Crystal  Symmetry  Case  Method  Remark  Result
Al4P3As  Amm2  -  GGA-PBEsol  -  effective mass of electrons 0.30 m0
ordered In0.5Al0.5As0.5Sb0.5  P3m1  -3% uniaxial strain along [11-20], other dimensions held  DFT-LDA  doubtful  E_strain 7.330 meV/atom